At the DD-PBE0 on HSE06 geometries level, the P–Fe complex (PN–FeGa) in wurtzite GaN (charge -1, spin 2, about Cs symmetry, nucleus: Fe with 3 N at 1.99 to 2.07 Å and 1 P at 2.25 Å, part of the defect and with the most spin) shows a net spin on the atom (in its Voronoi cell) of 3.483 electrons.
According to r2SCAN, zirconium at the coincidence-lattice interface between Mo(110) and bcc Ta(110) (most open Mo lattice site, one substitutional solute per 0.63 nm² of interface, 9:8 surface-cell coincidence, 19.5° rotation between lattices, Ta strain 1.1% / 1.1%) (remark: not checked against measurements; an idealized interface, with no sites tried inside the Ta; an atom of the conductor has entered the other material) has a segregation energy from a substitutional site in bulk Mo (negative if bound) of 0.80 eV.